{"formula": "triclinic C11H11Br2NO5", "sg": "P-1", "xc": "r2SCAN + spin-orbit coupling", "hole-band spin splitting [meV]": 0.00, "valence-band spin-splitting coefficient α [eV Å]": 0.00, "conduction-band spin splitting Δc [meV]": 0.00, "spin-splitting coefficient αCB [eV Å]": 0.00}
{"formula": "orthorhombic BaCa2Zr2O7", "sg": "Imm2", "xc": "r2SCAN + spin-orbit coupling", "hole-band spin splitting [meV]": 0.00, "conduction-band spin splitting Δc [meV]": 2, "spin-splitting coefficient αCB [eV Å]": 0.06}
{"formula": "monoclinic Ca2SnO2Se2", "sg": "C2/m", "xc": "r2SCAN + spin-orbit coupling", "hole-band spin splitting [meV]": 0.00, "valence-band spin-splitting coefficient α [eV Å]": 0.00, "conduction-band spin splitting Δc [meV]": 0.00, "spin-splitting coefficient αCB [eV Å]": 0.00}
{"formula": "triclinic C7H13CoN12", "sg": "P-1", "xc": "r2SCAN + spin-orbit coupling", "hole-band spin splitting [meV]": 0.00, "valence-band spin-splitting coefficient α [eV Å]": 0.00, "conduction-band spin splitting Δc [meV]": 0.00, "spin-splitting coefficient αCB [eV Å]": 0.00}
{"formula": "monoclinic NaTl2SbCl6", "sg": "P2_1/c", "xc": "r2SCAN + spin-orbit coupling", "hole-band spin splitting [meV]": 0.00, "valence-band spin-splitting coefficient α [eV Å]": 0.00, "conduction-band spin splitting Δc [meV]": 0.00, "spin-splitting coefficient αCB [eV Å]": 0.00}
{"formula": "monoclinic Ca3Ga2As4", "sg": "C2/c", "xc": "r2SCAN + spin-orbit coupling", "hole-band spin splitting [meV]": 0.00, "valence-band spin-splitting coefficient α [eV Å]": 0.00, "conduction-band spin splitting Δc [meV]": 0.00, "spin-splitting coefficient αCB [eV Å]": 0.00}
{"formula": "orthorhombic Li2(OH)I", "sg": "Pnma", "xc": "r2SCAN + spin-orbit coupling", "hole-band spin splitting [meV]": 0.00, "valence-band spin-splitting coefficient α [eV Å]": 0.00, "conduction-band spin splitting Δc [meV]": 0.00, "spin-splitting coefficient αCB [eV Å]": 0.00}
{"formula": "orthorhombic YRhO3", "sg": "Cmcm", "xc": "r2SCAN + spin-orbit coupling", "hole-band spin splitting [meV]": 0.00, "valence-band spin-splitting coefficient α [eV Å]": 0.00, "conduction-band spin splitting Δc [meV]": 0.00, "spin-splitting coefficient αCB [eV Å]": 0.00}